compound, space group, functional, result
Cs4PaO4, C2/m, r2SCAN+rVV10, "electrons per atom (filled shells, Cs 5p) 5.9; band centre from the Fermi level (filled shells, Cs 5p) -10.61 eV; electrons per atom (filled shells, Pa 6d) 1.7; band centre from the Fermi level (filled shells, Pa 6d) -4.94 eV; electrons per atom (filled shells, Pa 5f) 1.5; band centre from the Fermi level (filled shells, Pa 5f) -3.78 eV"
Mg3Ag3Zn2Ga, "P-62m, No. 189", DFT (r2SCAN), "electrons per atom (filled shells, Ag 4d) 9.9; band centre from the Fermi level (filled shells, Ag 4d) -5.31 eV; electrons per atom (filled shells, Zn 3d) 10; band centre from the Fermi level (filled shells, Zn 3d) -7.78 eV; electrons per atom (filled shells, Ga 4s) 1.5; band centre from the Fermi level (filled shells, Ga 4s) -6.41 eV"